DFT results

crystal, space group, functional, remark, result
CaS4W, I41/a, PET-MAD-S 1.6 (machine-learned potential), -, elastic stiffness coefficient c44 16.07 GPa; ν (Hill average) 0.328; longitudinal acoustic velocity (polycrystalline average) 4.055 km/s; polycrystalline shear wave velocity 2.050 km/s; elastic-constant Debye temperature TD 237.0 K
Cr2MnTi, F-43m, BEEF-vdW, -, elastic stiffness coefficient c44 62.61 GPa; ν (Hill average) 0.324; longitudinal acoustic velocity (polycrystalline average) 6.873 km/s; polycrystalline shear wave velocity 3.507 km/s; elastic-constant Debye temperature TD 506.9 K
CGe8Si7, R3m, PET-OMAD-S (machine-learned potential), -, elastic stiffness coefficient c44 41.51 GPa; ν (Hill average) 0.260; estimated Vickers hardness (empirical correlation) 6.993 GPa; longitudinal acoustic velocity (polycrystalline average) 5.916 km/s; polycrystalline shear wave velocity 3.368 km/s; elastic-constant Debye temperature TD 410.1 K
CaPdRuSi2, I-4m2, MACE-MPA-0 (machine-learned potential), -, elastic stiffness coefficient c44 51.09 GPa; ν (Hill average) 0.301; longitudinal acoustic velocity (polycrystalline average) 5.443 km/s; polycrystalline shear wave velocity 2.902 km/s; elastic-constant Debye temperature TD 374.3 K
Cd4S2SeTe, I-4, PET-MAD-S 1.6 (machine-learned potential), -, elastic stiffness coefficient c44 21.88 GPa; ν (Hill average) 0.368; longitudinal acoustic velocity (polycrystalline average) 3.643 km/s; polycrystalline shear wave velocity 1.667 km/s; elastic-constant Debye temperature TD 183.2 K
W4Ag, I4/mmm, EAM (force field), doubtful: it relaxed to a cell whose proportions differ from the given one's by over 8%, elastic stiffness coefficient c44 141.0 GPa; ν (Hill average) 0.309; longitudinal acoustic velocity (polycrystalline average) 4.892 km/s; polycrystalline shear wave velocity 2.570 km/s; elastic-constant Debye temperature TD 336.9 K
P2Rh2Sr, I4/mmm, PET-OMAD-S (machine-learned potential), -, elastic stiffness coefficient c44 20.99 GPa; ν (Hill average) 0.305; longitudinal acoustic velocity (polycrystalline average) 4.456 km/s; polycrystalline shear wave velocity 2.358 km/s; elastic-constant Debye temperature TD 299.9 K
ScCuZnAl, F-43m, HSE06, -, elastic stiffness coefficient c44 74.46 GPa; ν (Hill average) 0.273; longitudinal acoustic velocity (polycrystalline average) 5.598 km/s; polycrystalline shear wave velocity 3.127 km/s; elastic-constant Debye temperature TD 414.6 K
Cu2NbTi, P4/mmm, PET-OMAD-S (machine-learned potential), -, elastic stiffness coefficient c44 95.04 GPa; ν (Hill average) 0.347; longitudinal acoustic velocity (polycrystalline average) 5.202 km/s; polycrystalline shear wave velocity 2.519 km/s; elastic-constant Debye temperature TD 349.5 K
Mo5W2Zr, I4/mmm, EAM (force field), -, elastic stiffness coefficient c44 114.6 GPa; ν (Hill average) 0.307; longitudinal acoustic velocity (polycrystalline average) 5.872 km/s; polycrystalline shear wave velocity 3.101 km/s; elastic-constant Debye temperature TD 406.9 K
Ag2HgSiTe4, I-42m, LDA, -, elastic stiffness coefficient c44 22.58 GPa; ω_max(Γ) of the simulation cell 343.0 1/cm; ν (Hill average) 0.365; longitudinal acoustic velocity (polycrystalline average) 3.345 km/s; polycrystalline shear wave velocity 1.540 km/s; elastic-constant Debye temperature TD 166.0 K
Ag2BeS4Si, I-4, PET-OMat-S (machine-learned potential), -, elastic stiffness coefficient c44 24.15 GPa; ν (Hill average) 0.347; longitudinal acoustic velocity (polycrystalline average) 4.936 km/s; polycrystalline shear wave velocity 2.386 km/s; elastic-constant Debye temperature TD 297.0 K
RbS4TlY2, P-6m2, PET-OMAD-S (machine-learned potential), -, elastic stiffness coefficient c44 25.06 GPa; ν (Hill average) 0.263; longitudinal acoustic velocity (polycrystalline average) 4.128 km/s; polycrystalline shear wave velocity 2.340 km/s; elastic-constant Debye temperature TD 262.6 K
KCu3O2, P-3m1, MACE-MPA-0 (machine-learned potential), -, elastic stiffness coefficient c44 8.59 GPa; ν (Hill average) 0.358; longitudinal acoustic velocity (polycrystalline average) 3.566 km/s; polycrystalline shear wave velocity 1.675 km/s; elastic-constant Debye temperature TD 208.9 K
Ir6TiW, P4/mmm, PET-OMat-S (machine-learned potential), -, elastic stiffness coefficient c44 255.6 GPa; ν (Hill average) 0.235; longitudinal acoustic velocity (polycrystalline average) 5.539 km/s; polycrystalline shear wave velocity 3.262 km/s; elastic-constant Debye temperature TD 440.0 K
GeNaSb, P3m1, MACE-MPA-0 (machine-learned potential), -, elastic stiffness coefficient c44 9.66 GPa; ν (Hill average) 0.326; longitudinal acoustic velocity (polycrystalline average) 3.217 km/s; polycrystalline shear wave velocity 1.635 km/s; elastic-constant Debye temperature TD 180.9 K
Rh3YZr2, P4/mmm, PET-OMAD-S (machine-learned potential), -, elastic stiffness coefficient c44 36.93 GPa; ν (Hill average) 0.383; longitudinal acoustic velocity (polycrystalline average) 4.506 km/s; polycrystalline shear wave velocity 1.965 km/s; elastic-constant Debye temperature TD 252.0 K
Ir4NbV3, I4/mmm, SevenNet-0 (machine-learned potential), -, elastic stiffness coefficient c44 67.91 GPa; ν (Hill average) 0.422; longitudinal acoustic velocity (polycrystalline average) 4.785 km/s; polycrystalline shear wave velocity 1.754 km/s; elastic-constant Debye temperature TD 242.6 K
Cu3LaLuSc, I4/mmm, MACE-MPA-0 (machine-learned potential), -, elastic stiffness coefficient c44 30.55 GPa; ν (Hill average) 0.292; longitudinal acoustic velocity (polycrystalline average) 3.930 km/s; polycrystalline shear wave velocity 2.128 km/s; elastic-constant Debye temperature TD 258.9 K
GaInTe4Zn, I-4, MACE-MPA-0 (machine-learned potential), -, elastic stiffness coefficient c44 21.69 GPa; ν (Hill average) 0.276; longitudinal acoustic velocity (polycrystalline average) 3.104 km/s; polycrystalline shear wave velocity 1.728 km/s; elastic-constant Debye temperature TD 178.2 K
GaTi2Zn, P4/mmm, PET-MAD-S 1.6 (machine-learned potential), -, elastic stiffness coefficient c44 98.19 GPa; ν (Hill average) 0.252; longitudinal acoustic velocity (polycrystalline average) 5.635 km/s; polycrystalline shear wave velocity 3.247 km/s; elastic-constant Debye temperature TD 432.6 K
As2Lu3S, P-3m1, MACE-MPA-0 (machine-learned potential), -, elastic stiffness coefficient c44 69.12 GPa; ν (Hill average) 0.231; longitudinal acoustic velocity (polycrystalline average) 4.241 km/s; polycrystalline shear wave velocity 2.507 km/s; elastic-constant Debye temperature TD 295.3 K
HgSeTeZn, P3m1, PBEsol, -, elastic stiffness coefficient c44 15.31 GPa; ν (Hill average) 0.342; longitudinal acoustic velocity (polycrystalline average) 3.227 km/s; polycrystalline shear wave velocity 1.579 km/s; elastic-constant Debye temperature TD 173.4 K
BaCaSbF, P4/nmm, SevenNet-l3i5+D3(BJ) (machine-learned potential), doubtful: it relaxed to a cell whose proportions differ from the given one's by over 8%, elastic stiffness coefficient c44 9.15 GPa; ν (Hill average) 0.368; longitudinal acoustic velocity (polycrystalline average) 3.354 km/s; polycrystalline shear wave velocity 1.530 km/s; elastic-constant Debye temperature TD 165.7 K